Formula; Space group; Case; Theory; Calculated Eg [eV]
FeGaGe(010) slab; #70; 4.3 Å slab; HSE12s; 0.00
IrNiSn4(101) slab; #123; 3.6 Å slab; r²SCAN+rVV10; 0.00